Q: What does r²SCAN+rVV10 give for PtTe in R-3m?
A: The Fermi-level DOS projected onto Pt 5d orbitals (per eV per Pt atom) is 0.24, the Fermi-level DOS projected onto Te 5s orbitals (per eV per Te atom) is 0.018 and the Fermi-level DOS projected onto Te 5p orbitals (per eV per Te atom) is 0.55.

Q: What does r2SCAN give for orthorhombic intermetallic HfTaW14 in Cmmm, No. 65?
A: The Vzz(Hf) is 2.63 ×10²¹ V/m², the EFG asymmetry parameter η at the Hf site is 0.17, the magnitude of e²qQ/h at the Hf site is 215 MHz, the highest zero-field quadrupole resonance frequency of the Hf nuclei is 45.9 MHz, the Vzz(Ta) is -4.28 ×10²¹ V/m² and the EFG asymmetry parameter η at the Ta site is 0.64.

Task: estimate the r2SCAN result for hexagonal intermetallic SmAuIn in P-62m, No. 189.
Answer: CIELAB lightness L* 78, a* (CIELAB colour) 4, colour coordinate b* 3 and C* value in CIELAB color space 5

Task: estimate the r²SCAN+rVV10 result for monoclinic intermetallic BaSrPt in C2/m, No. 12.
Answer: bare intraband plasma frequency ħω_p 2.47 eV, lowest plasmon energy 6.25 eV, localised surface plasmon Q factor (−ε1/ε2) for 633 nm light 0.51, solar absorptance at zero transmittance 54 %, luminous transmittance of a 10 nm thick film 60 % and hyperbolic bandwidth 0.00 eV

Q: What does r²SCAN+rVV10 shifted to the HSE06 gap give for Cs3RbMo2S8 in P-3m1?
A: The index of refraction at 589 nm for light polarized perpendicular to the c-axis is 2.43 and the nc(589 nm) is 2.47.

Task: estimate the r2SCAN result for orthorhombic lanthanum iridium silicide La2Ir5Si4 in Fmmm, No. 69.
Answer: ΔEf -0.99 eV atom⁻¹

Task: estimate the r2SCAN result for monoclinic intermetallic Pt2Cu2ZnGa2 in C2/m, No. 12.
Answer: ε2^inter(0.5 eV) 70, ε2^inter(0.75 eV) 47, ε2^inter(1 eV) 29, ε2^inter(1.25 eV) 21, ε2^inter(1.5 eV) 18 and ε2^inter(2 eV) 14

Q: What does r²SCAN+rVV10 shifted to the HSE06 gap give for rhombohedral cesium yttrium telluride CsYTe2 in R-3m, No. 166?
A: The index of refraction at 589 nm for light polarized perpendicular to the c-axis is 2.77 and the nc(589 nm) is 2.60.

Task: estimate the r2SCAN result for Mg3RhGa2 in Immm.
Answer: Re(ε) at 633 nm -6.7 and Im(ε) at 633 nm 11

Task: estimate the r²SCAN+rVV10 result for rhombohedral rubidium bismuth sulfide RbBiS2 in R-3m, No. 166.
Answer: elastic constant C11 80.8 GPa, elastic constant C12 22.7 GPa, elastic constant C13 29.8 GPa, elastic constant C33 73.2 GPa, elastic constant C44 29.7 GPa and elastic constant C14 14.0 GPa

Q: What does r2SCAN give for Ni5ZnAl6 in Cmmm?
A: The mean imaginary part of the interband dielectric function from 800 to 2500 nm is 15.

Task: estimate the r2SCAN result for RbBe2AlF8 in R-3m.
Answer: number of electrons in occupied 4p states per Rb atom 6.0, centre of gravity of the occupied Rb 4p states with respect to the top of the valence band -6.61 eV, number of electrons in occupied 3p states per Al atom 0.5, centre of gravity of the occupied Al 3p states with respect to the top of the valence band -4.38 eV, number of electrons in occupied 2p states per F atom 5.7 and centre of gravity of the occupied F 2p states with respect to the top of the valence band -2.17 eV

Task: estimate the r²SCAN+rVV10 result for monoclinic potassium protactinium uranium telluride K2PaUTe4 in P2/m, No. 10.
Answer: g(EF) 0.29 per eV per atom

Task: estimate the r2SCAN result for YIrGa6 in P4/mmm.
Answer: CIELAB lightness L* 81, a* (CIELAB colour) -1, colour coordinate b* 3 and C* value in CIELAB color space 4

Q: What does r²SCAN+rVV10 give for monoclinic sodium iodide NaI2 in C2/c, No. 15?
A: The ⟨V_Bader⟩(Na) is 10.5 Å^3 and the ⟨V_Bader⟩(I) is 49.9 Å^3.

Task: estimate the r2SCAN result for tetragonal nickel cobalt sulfide NiCo2S4 in P4122, No. 91.
Answer: magnetic moment at the Ni site -0.61 μ_B